Calculated properties

compound  method  remark  result
Im-3m W(110) on I-42d AgGaTe2(110)  r2SCAN+rVV10  this method failed a lab check: work of separation  separation work 2.03 J m⁻²
AgBr(111) on top of GaAs(111)B, lattice match 3  r2SCAN+rVV10  -  separation work 0.859 J m⁻²; minimum interfacial distance 2.46 Å; potential step due to the interface dipole 0.664 eV
Na(110) on top of Ir(111)  r2SCAN+rVV10  -  separation work 1.87 J m⁻²; minimum interfacial distance 2.82 Å; work function of Na minus that of Ir -2.75 eV
I4/mmm Na2HgO2(001) on Fm-3m MgS(100), fit 2  r2SCAN+rVV10  -  separation work 0.339 J m⁻²; minimum interfacial distance 1.98 Å; potential step due to the interface dipole -1.16 eV
In(101) on top of CuAl2(101), lattice match 2  r2SCAN+rVV10  -  separation work 1.44 J m⁻²; minimum interfacial distance 2.68 Å; work function of In minus that of CuAl2 -0.763 eV
Pmc21 ScAlN2(010) [wurtzite (10-10)] on Fm-3m CdO(100)  r2SCAN+rVV10  -  separation work 1.76 J m⁻²; minimum interfacial distance 2.13 Å; potential step due to the interface dipole -0.206 eV
YH2(110) on top of ZnGa2Se4(100)  r2SCAN+rVV10  this method failed a lab check: work of separation  separation work 1.11 J m⁻²
NiAl(110) on top of TaB2(10-11)  r2SCAN+rVV10  -  separation work 2.85 J m⁻²; minimum interfacial distance 1.99 Å; work function of NiAl minus that of TaB2 0.416 eV
BaTe2(112) on top of BaTe(100)  r2SCAN+rVV10  -  separation work 0.482 J m⁻²; minimum interfacial distance 3.40 Å; potential step due to the interface dipole 0.306 eV
R-3m NaTmS2(10-14) on I-42d CuInSe2(110)  r2SCAN+rVV10  -  separation work 0.566 J m⁻²; minimum interfacial distance 2.32 Å; potential step due to the interface dipole -1.15 eV
CrCl3(0001) on top of hexagonal MoTe2(0001)  r2SCAN+rVV10  -  separation work 0.277 J m⁻²; minimum interfacial distance 3.89 Å; potential step due to the interface dipole 0.411 eV
Au(100) on top of SrMg2Sb2(10-11), lattice match 4  r2SCAN+rVV10  this method failed a lab check: work of separation  separation work 1.35 J m⁻²